GaAlN2 [P3m1] by SCAN => theoretical smallest direct gap 3.295 eV